DFT results

Crystal & Symmetry & Functional & Result \\
\hline
ZnMn4O8 & R-3m & r2SCAN+U & nearest neighbours (Mn–O) 1.91 Å; nearest neighbours (Zn–O) 2.11 Å \\
Zn5Al3 & #166 & r2SCAN & nearest neighbours (Zn–Al) 2.72 Å; nearest neighbours (Zn–Zn) 2.72 Å \\
Mg2Au5Zn & Pbam & r2SCAN & nearest neighbours (Au–Zn) 2.67 Å; nearest neighbours (Mg–Au) 2.82 Å \\
Sc6CuAu5 & Cmmm & r2SCAN & nearest neighbours (Sc–Au) 2.79 Å; nearest neighbours (Sc–Cu) 2.88 Å \\
Yb3H8 & #162 & r2SCAN & nearest neighbours (Yb–H) 2.05 Å; nearest neighbours (H–H) 2.18 Å \\
Ca2Ir2Ga3Sn & #8 & r2SCAN & nearest neighbours (Ir–Ga) 2.54 Å; nearest neighbours (Ir–Sn) 2.68 Å; nearest neighbours (Ca–Ir) 2.90 Å \\
Cs4MnSbCl12 & P4/mmm & r2SCAN+U+rVV10 & nearest neighbours (Mn–Cl) 2.31 Å; nearest neighbours (Sb–Cl) 2.39 Å; nearest neighbours (Cs–Cl) 3.44 Å \\
CsNa3Hg & #11 & r2SCAN & nearest neighbours (Na–Hg) 3.17 Å; nearest neighbours (Cs–Hg) 3.86 Å \\
Fr2Zr(PO4)2 & #164 & r2SCAN & nearest neighbours (P–O) 1.51 Å; nearest neighbours (Zr–O) 2.08 Å; nearest neighbours (Fr–O) 3.12 Å \\
SrGa3(BO3)4 & #155 & r2SCAN & nearest neighbours (B–O) 1.36 Å; nearest neighbours (Ga–O) 1.91 Å; nearest neighbours (Sr–O) 2.47 Å \\
Ba4Pd2CuZn & #187 & r2SCAN+rVV10 & nearest neighbours (Pd–Cu) 2.60 Å; nearest neighbours (Pd–Zn) 2.60 Å; nearest neighbours (Ba–Pd) 3.29 Å; nearest neighbours (Ba–Zn) 3.37 Å \\
AgPO2F2 & #15 & r2SCAN & nearest neighbours (P–O) 1.49 Å; nearest neighbours (P–F) 1.54 Å; nearest neighbours (Ag–O) 2.32 Å \\